## Zr2CuAl (I4/mmm)
HSE12s results
calculated band gap: 0.00 eV

## BaTa₂O₆ (barium metatantalate) (P3̄1m, trigonal), biaxially strained by +1.5% in the (112̄0) plane
SevenNet-l3i5 (machine-learned potential) results
volume per atom: 16.4 Å³/atom

## Cs₂MoOF₅ (I4mm, tetragonal)
BEEF-vdW results
volume per atom: 23.2 Å³/atom

## B2 MnPd, biaxially strained by -1% in the (110) plane
DFT (LDA) results
remark: not the ground state
magnetic moment: 2.12 Bohr magnetons per atom